Simulation summary

When a neutral Au-on-Sb antisite (site 3 of 3) in Au5Sb3 in Pmm2 (32-atom cell) is calculated with r2SCAN (remark: doubtful), the density of states within about 0.4 eV of the Fermi level is 0.318 states/eV per atom.
We ran r2SCAN on a silicon substitutional on gallium (site 2 of 3) in ordered In$_{0.5}$Ga$_{0.5}$N in Pm (substituted fraction x = 1/6) and found that its lattice constant a is 5.832 Å, its lattice constant b is 3.332 Å, its lattice constant c is 8.215 Å, its mean distance from the doped site to its 4 nearest neighbours is 1.798 Å and its change in volume per atom is -0.926 %.
When a neutral missing sulfur atom in ordered InSe$_{0.75}$S$_{0.25}$ in Pm (32-atom supercell, referenced to the pure elements) is calculated with PET-OMat-S+D3(BJ) (machine-learned potential), the formation energy is 2.5 eV.
We ran r2SCAN on Sr3Ti2SnO9 in P-3m1 and found that its lattice constant a is 5.596 Å and its lattice constant c is 6.862 Å.
When BaBiBO$_4$ in C2/m is calculated with PBEsol, the bulk modulus is 52 GPa.
We ran r2SCAN+SOC on the (010) surface of ScRh6Ga5 in Cmmm (6.4 Å film) and found that its surface energy is 1.6 J/m².
We ran r2SCAN+rVV10 on Pb substituting for Si (site 1 of 2) in Ti2SiMoC4 in P3m1 (1 in 6) and found that its density of states within about 0.4 eV of the Fermi level is 0.361 states/eV per atom.
We ran r2SCAN on a barium substitutional on lanthanum in LaCuHf$_2$N$_4$ in Cmcm (substituted fraction x = 1/6) and found that its substitution energy is 2.7 eV.
We ran PBEsol on a (11-20)-oriented surface of Hf$_2$CSe in R3m (film 8.4 angstroms in thickness) and found that its work function is 3.8 eV.
When a neutral missing germanium atom (site 2 of 4) in Y$_3$Fe$_2$Ge$_7$ in P2/m (24 atoms per supercell) is calculated with PBEsol, the density of states within about 0.4 eV of the Fermi level is 0.683 states/eV per atom, the spin polarisation near the Fermi level is -7.37 %, the net spin moment of the cell is 1.405 μB and the largest spin moment on one atom is 1.331 μB.
When ordered K$_{0.5}$Na$_{0.5}$SnCl$_3$ in R3 is calculated with MGGAC, the calculated widest gap near the Fermi level is 3.118 eV and the calculated gap between filled and empty levels is 3.118 eV.
When a (100)-oriented surface of Ga$_4$GeSb$_2$Te in I-42m (film 12.1 angstroms in thickness) is calculated with PBEsol, the electron affinity is 4.0 eV.
We ran r2SCAN+D3(BJ) on ordered AuAsSe$_{0.75}$S$_{0.25}$ in P1 and found that its formation energy is -0.1 eV per atom.
We ran PBEsol on Sn substituting for Al (site 2 of 3) in La2Au3AgAl4 in C222 (1 in 12) and found that its density of states within about 0.4 eV of the Fermi level is 0.526 states/eV per atom.
We ran HSE06 on Zr$_2$Ir$_3$Ni$_3$ in Pmmm and found that its density of states within about 0.4 eV of the Fermi level is 0.551 states/eV per atom.
We ran PET-OMat-S (machine-learned potential) on TaRu in Cmmm and found that its formation energy is -0.3 eV per atom.